1. cubic Br6 Cs1 Ru1 Tl1 (F-43m, no. 216): SevenNet-l3i5 (machine-learned potential) (remark: without LO-TO splitting) maximum zone-center phonon frequency (no LO-TO splitting) 230 cm-1